Computed values

otherwise clean GaN(10-10), reaction CH3* + H* → CH4(g) (recombinative desorption) at two top atoms that face each other across a trough (Ga-CH3 and N-H), 1.32 nm² cell
functional: ωB97M-V//r2SCAN+rVV10
remark: r2SCAN+rVV10 missed its lab check on barriers
activation energy: 1.74 eV
backward barrier from the adsorbed products: 0.84 eV

fluorine-modified bixbyite Y2O3(111) with bridging fluorine at an areal density of 3.1 atoms/nm², etch step *YF + HCl(g) → *YF-Cl + H (on 1 O), where Cl is shared with Y and Y (HCl splitting its H-Cl bond), at a site with one Y that starts bonded to O at 2.21, O at 2.27, O at 2.30, O at 2.32, O at 2.34 and F at 2.40 Å, 1.94 nm² cell
functional: r2SCAN+rVV10
remark: not checked against measurements; no saddle was found
activation energy Ea referenced to the path's starting point: 0.00 eV

O-precovered W(110) (0.5 ML, 3-fold hollows, 2×1 overlayer), reaction SiH3(NiPr2) → SiH3* + NiPr2* (dissociative adsorption), 1.13 nm² surface cell
functional: rev-vdW-DF2//r2SCAN+rVV10
remark: r2SCAN+rVV10 missed its lab check on barriers; a barrierless path may exist
ΔE‡ (from the adsorbed state): 1.60 eV
ETS relative to separated reactants: 0.62 eV
Ea,rev: 0.72 eV
ΔE‡_overall, largest rise from any state to a subsequent one: 1.60 eV

α-cristobalite SiO2(101) with 4.9 single silanols per nm², reaction O-Hf(NEtMe)3* + H2S → O-Hf(NEtMe)2(SH)* + HNEtMe (co-reactant's ligand exchange; following O-H* + Hf(NEtMe)4 → O-Hf(NEtMe)3* + HNEtMe; the grafted Hf is bonded to one O and one OH of the surface), 1.63 nm² cell
functional: HSE06-D3(BJ)//r2SCAN+rVV10
remark: r2SCAN+rVV10 missed its lab check on barriers; a lower path may exist; the saddle may be that of another motion
activation barrier, largest rise from a minimum to a saddle: 0.41 eV
ETS relative to separated reactants: -0.10 eV
ΔE‡_rev, largest rise from a minimum to a saddle: 0.66 eV